Zn₃Hg₂Cd₃S₈ (P3m1, #156), -2% (0001) biaxial strain
functional: r2SCAN+D4
computed E_gap: 0.9 eV

YNiP2 (I-4m2)
functional: HSE06
computed E_gap: 0.0 eV

Cs2RbTlCl4 (I4/mmm), +1% uniaxial strain along [001]
functional: r2SCAN0
computed E_gap: 6.0 eV

Sn2Ge5C (Cmm2), +0.8% biaxial strain in the (100) plane
functional: HSE06
computed E_gap: 0.0 eV

CoLi₂Sr₂O₂S₂ (I4/mmm, #139), +1.5% strain applied along the [001] axis
functional: PBEsol+DMFT
computed E_gap: 1.9 eV

Zr₅TiN₆ (P4/mmm, #123)
functional: HSE06
computed E_gap: 0.0 eV

Nb4Cu (C2/m)
functional: LDA
computed E_gap: 0.0 eV

zinc-blende CdTe, under 1 GPa
functional: GLLB-SC
computed E_gap: 1.4 eV
measured: CdTe (F-43m) at ambient pressure: band gap = 1.45 eV (bulk)

SrKI₃ (Cmcm, #63), under 4 GPa
functional: r²SCAN
computed E_gap: 3.9 eV

CdS (R3m, #160), +0.75% (0001) biaxial strain
functional: HSE06
computed E_gap: 2.1 eV
measured: unstrained CdS (hexagonal, P63mc): band gap = 2.42 eV

InZrHf (P4/nmm, #129)
functional: BEEF-vdW
computed E_gap: 0.0 eV

AlB2-type VB₂ (P6/mmm, #191), -1.5% strain applied along the [0001] axis
functional: LDA
computed E_gap: 0.0 eV
measured: unstrained VB2 (P6/mmm): band gap = 0 eV (a metal, no gap)

Cu₃Ni₂ (P3̄m1, #164)
functional: r²SCAN
computed E_gap: 0.0 eV

CdFeCs₂C₆N₆ (Fm3̄m, #225), under 2 GPa
functional: HSE06
computed E_gap: 5.8 eV

gamma′-Ni₄N
functional: HSE06
computed E_gap: 0.0 eV

SnAg₄Sb (P4/mmm, #123), +1.5% (110) biaxial strain
functional: LDA
computed E_gap: 0.0 eV